Computed values

akimotoite (MgSiO3) (space group R-3), at 2.5 GPa; PET-OMat-S (machine-learned potential); ΔH relative to Cm: -248.4 meV/atom